First-principles data

Ni at the Ru(0001)/TiN(111) coincidence interface with Ti-terminated TiN, one impurity atom per 1.01 nm², near-coincidence match of 16:13 surface cells, in-plane rotation 13.9°, misfit accommodated by straining TiN 0.3% and 0.3% by r²SCAN (remark: not checked against measurements; an idealized interface, with no sites tried inside the TiN; the conductor would break within itself first) -> E_seg^FS, solute from a bulk substitutional site in Ru to the Ru fracture surface (negative = binding) -0.40 eV
P-segregated Ru(0001)/TaN(0001) coincidence interface, with TaN in the WC prototype and Ta-terminated, one impurity atom per 1.01 nm², near-coincidence match of 16:13 surface cells, in-plane rotation 13.9°, misfit accommodated by straining TaN 2.2% and 2.2% by r²SCAN (remark: not checked against measurements; an idealized interface, with no sites tried inside the TaN; the host has moments that may be an artifact; the conductor would break within itself first) -> E_seg^FS, solute from a bulk substitutional site in Ru to the Ru fracture surface (negative = binding) -2.67 eV
hcp-Ru STGB (11-22)[1-100] with Al solute, A = 0.95 nm² per solute by r²SCAN (remark: not checked against measurements; the host has moments that may be an artifact) -> free surface segregation energy E_seg (bulk Ru substitutional reference, most stable site on either fracture surface, exothermic negative) -1.20 eV
titanium at the coincidence-lattice interface between Ru(0001) and the N-terminated (000-1) face of wurtzite-structure AlN, one impurity atom per 0.76 nm², near-coincidence match of 4:3 surface cells, in-plane rotation 30°, misfit accommodated by straining AlN 0.5% and 0.5% by r²SCAN (remark: not checked against measurements; an idealized interface, with no sites tried inside the AlN; includes a transfer of charge that parted faces wouldn't have) -> ΔE_seg^s, bulk Ru substitutional site → AlN fracture surface (negative if segregation is favored) -4.15 eV